perovskite CaNbO$_3$ by r²SCAN -> percent change of axes for 1 percent of volume (a) 0.30, percent change of axes for 1 percent of volume (b) 0.34, percent change of axes for 1 percent of volume (c) 0.37
Be2TeSe [I-42d] by r²SCAN -> powder d 3.93 pm/V, largest d with pump and harmonic polarised alike 5.36 pm/V, Miller ratio 0.026 pm/V
BaAg2GeTe3S [P1] by r²SCAN+SOC (remark: The undoped crystal's own electrons and holes change the coefficient by 10 μV/K or more up to 10¹⁹ per cm³ at 600 K and up to 10¹⁹ at 900 K, and the second set's often at heavier doping and lower temperature too. Those values, of which some even have their sign reversed, hang on the gap, and on giving electrons and holes the same relaxation time. r2SCAN usually makes a gap too narrow. HSE06 gives these bands a gap of 0.65 eV) -> undoped conductivity over relaxation time (third, 300 K) 0.0056 ×10¹⁸ per Ω m s, undoped conductivity over relaxation time (third, 600 K) 0.18 ×10¹⁸ per Ω m s, undoped conductivity over relaxation time (third, 900 K) 0.72 ×10¹⁸ per Ω m s
cubic MgCr$_2$Te$_4$ [Fd$\bar{3}$m, cubic] by r²SCAN+rVV10 -> mean phonon frequency 155 cm-1, Debye temperature of the mean phonon frequency 297 K, widest phonon gap 47 cm-1, zero point energy 28.8 meV/atom, isochoric specific heat at 298 K 0.259 J/(g K)
BiTiRuO6 [P312] by r²SCAN -> percent change of axes for 1 percent of volume (a) 0.21, percent change of axes for 1 percent of volume (c) 0.59
triclinic BaIn(BF$_4$)F$_2$ [P1, triclinic], p-type transport by r²SCAN+SOC (remark: The holes are so heavy that they may hop rather than move in bands, which the calculation assumes) -> highest power factor over relaxation time (300 K) 9.8 ×10¹⁰ W/(m K² s), highest power factor over relaxation time (600 K) 19 ×10¹⁰ W/(m K² s), highest power factor over relaxation time (900 K) 23 ×10¹⁰ W/(m K² s)
monoclinic Ag$_2$HgGeTe$_3$Se [Cm, monoclinic], p-type transport by HSE06+SOC -> Seebeck coefficient at 600 K (doping 1e+18 per cm³) 368 μV/K, Seebeck coefficient at 600 K (doping 1e+19 per cm³) 296 μV/K, Seebeck coefficient at 600 K (doping 1e+20 per cm³) 156 μV/K, Seebeck coefficient at 600 K (doping 1e+21 per cm³) 81 μV/K
tetragonal Zn$_2$GeSiN$_4$ [I$\bar{4}$, tetragonal], temperature: 300 K by r²SCAN -> lattice thermal conductivity (a) 52 W/(m K), lattice thermal conductivity (b) 52 W/(m K), lattice thermal conductivity (c) 57 W/(m K)